* Sr$_2$Pd$_4$Sn$_3$Ge (#115): DFT (r2SCAN) interband ε2 (3 eV) 4.6, interband ε2 (5 eV) 7.1
* Hf2ZrC3 (P-3m1): DFT (r2SCAN) interband ε2 (0.5 eV) 28, interband ε2 (0.75 eV) 31, interband ε2 (1 eV) 25, interband ε2 (1.25 eV) 20, interband ε2 (1.5 eV) 17, interband ε2 (2 eV) 14